Task: estimate the MACE-MPA-0 (machine-learned potential) result for BaCaIn2AsP (C2/m) (remark: without LO-TO splitting).
Answer: maximum zone-center phonon frequency (no LO-TO splitting) 232 1/cm

Q: What does HSE12s give for the beryllium mercury zinc selenide BeHgZnSe3 (#44)?
A: The theoretical energy band gap is 1.75 eV.